Simulation summary

With r2SCAN+rVV10, we obtain for the etch step (*N)2SiF2 + HF(g) → (*N)SiF3 + *NH (HF breaking the Si-N back bond; once the site has reacted with 1 HF; the site also has a dative bond to *NH2) on β-Si<sub>3</sub>N<sub>4</sub>(0001) with a NH<sub>2</sub> coverage of 6.0 nm⁻² and a NH coverage of 6.0 nm⁻² (simulation cell with a 1.50 nm² cross-section parallel to the surface) a Bader charge of the reacting N atom at the transition state of -2.25 e, a Bader charge of the reacting Si atom at the transition state of 3.27 e, a Bader charge of the reacting F atom at the transition state of -0.79 e and a Bader charge of the reacting H atom at the transition state of 0.61 e.